Calculated properties

Compound; Case; Functional; Remark; Result
amorphous GaZnO_x (Ga/Zn = 5/1); "O atom (of a hydroxyl; neighbours Ga at 1.90 Å (which has 4 O), Zn at 1.97 Å (4 O); H at 1.032 Å; 1.03 Å from the defect) at interstitial H (charge +1; as a hydroxyl; nearest metals Ga at 2.3 Å, Zn at 2.3 Å, Ga at 2.7 Å, Ga at 3.0 Å and Ga at 3.6 Å)"; r2SCAN with half a core hole; "such values missed their lab check; a learned potential made the glass"; "O K-edge absorption onset shift relative to the same atom without the defect 1.14 eV; shift in the center of gravity of the O K-edge absorption relative to the same atom without the defect 1.52 eV"
amorphous mixed oxide of indium, gallium and zinc in the atomic proportions 2:3:1; Ga atom (bonded to 4 O at 1.86 to 1.90 Å), defect-free, melt-quenched sample 5; LAK on r2SCAN geometries; "such values missed their lab check; a learned potential made the glass; the sign means little, as η is near 1"; C_Q(⁷¹Ga) -13.6 MHz
diamond (carbon); beryllium substitutional neighboring a tin substitutional, charge -1, spin 1/2, about C3v symmetry, nucleus: C with 4 C at 1.54 to 1.57 Å, 2.4 Å from the atom with the most spin, mean of 3 alike; HSE; -; "¹³C Fermi contact term a 20.1 MHz; anisotropic ¹³C HFC A_aniso (A∥ = A_iso + 2A_aniso) 0.82 MHz; site spin magnetisation (Voronoi-cell integration) 0.010 electrons; net s-electron spin within the atom's projector augmented-wave sphere 0.003 electrons; net p-electron spin within the atom's projector augmented-wave sphere 0.003 electrons"
amorphous mixed oxide of indium, gallium and zinc in the atomic proportions 2:1:3; "O atom (of a hydroxyl; neighbours In at 2.20 Å (which has 6 O), In at 2.20 Å (5 O), In at 2.48 Å (4 O); H at 0.967 Å; 0.97 Å from the defect) at interstitial H (charge -1; as a hydroxyl; nearest metals In at 2.5 Å, In at 2.5 Å, Zn at 2.9 Å, In at 2.9 Å and Zn at 3.0 Å)"; r²SCAN; "such values missed their lab check; a learned potential made the glass; metals trap two of the electrons, and in HSE06 such forms are almost never as stable as charge +1; includes a lasting rearrangement of the glass"; "¹⁷O quadrupolar coupling constant C_Q -7.05 MHz; electric-field-gradient (EFG) asymmetry η 0.56"
H atom on the Al-terminated θ-CuAl₂(001) surface precovered with 6.8 I/nm²; periodic surface cell of 1.46 square nanometres; optB88-vdW//rev-vdW-DF2; "the same calculation in rev-vdW-DF2 missed its lab check on clean surfaces; the surface itself rearranges"; "reaction energy of formation from gaseous H₂ -0.11 eV; shift in adsorption energy vs. the clean surface (positive if weaker) 0.03 eV"
H interstitial (H_i) near the interface, o-HfO₂(100) on a-SiO₂; depth of 1.0 Å in amorphous SiO₂ from interface 2, 1 O neighbor(s) in charge state +1, 1 Hf and 1 Si neighbor(s) in charge state -1; TASK; "one site in one model; the H stays a proton, with its electrons on the stack's own atoms; the same calculation in HSE06 missed its lab check"; effective electron correlation energy, U_eff, of the defect in charge state 0 -2.22 eV
β-Si₃N₄(0001) surface terminated with 6.0 OH and 6.0 NH per nm²; gain peak (mostly the antisymmetric deformation of CH3 bonded to Si) in the infrared difference spectrum (after less before, reacting groups only, field normal to the surface, 20 cm-1 line width) of the step O-H* + SiMe3(NMe2) → O-SiMe3* + HNMe2, slab model with a cell area of 1.5 nm²; r2SCAN+rVV10; "not checked against measurements; the product may have lower forms"; integrated absorption intensity A gained per cell, as for one IR line of equal height 12 km/mol
interstitial Cl in amorphous In-Ga oxide (In:Ga = 2:1); at a site where it rests at charge -1 as a chloride ion, with Cl bonded to In at 2.49 Å, In at 2.86 Å, Fermi level at the conduction band minimum, against ½Cl2; HISS; "a learned potential made the glass; not checked against measurements; one site in one model"; energy required to form the defect in charge state -1 -1.08 eV
monoclinic hafnium oxide; nitrogen dopant on an oxygen site neighboring a sulfur dopant on an oxygen site, charge 0, spin 1/2, on the O site with 4 Hf at a mean 2.20 Å and the O site with 3 Hf at a mean 2.08 Å, about C1 symmetry, nucleus: Hf with 6 O at 2.04 to 2.25 Å and 1 N at 2.33 Å, 2.33 Å from the atom with the most spin; HSE; "this charge is never the stable one; the isotropic part lacks core polarization"; "hafnium-177 hyperfine interaction tensor eigenvalue closest to zero 44.1 MHz; principal component of A(¹⁷⁷Hf) with the second-largest magnitude 44.7 MHz; ¹⁷⁷Hf principal hyperfine coupling constant (largest in magnitude) 68.5 MHz"
dissociation of adsorbed N(CH₃)₃ into CH₃N(CH₂)CH₃* and H* on Al-terminated ZrAl₃(110) (D0₂₃ structure); -; rev-vdW-DF2; not checked against measurements; surface reaction energy ΔE, each adsorbate in its own cell -0.19 eV
the reaction SiH3CH3* → SiH2CH3* + H* on Si-terminated PtSi(011) (axes b < a < c) precovered with 4.4 PF3 per nm²; 1.58 nm² cell; rev-vdW-DF2; "this method missed its lab check on clean surfaces' barriers; the layer rearranges into a lower form than its reference; the layer has a lower arrangement that the search missed; counts from the reactant's rearranged layer; the search may have missed a lower arrangement of the layer"; E_a from the adsorbed reactant 0.62 eV
amorphous GaZnO_x (Ga/Zn = 1/1); Zn atom (bonded to 5 O at 1.99 to 2.16 Å), defect-free, melt-quenched sample 7; LAK on r2SCAN geometries; "such values missed their lab check; a learned potential made the glass"; ⁶⁷Zn quadrupolar coupling constant C_Q -8.1 MHz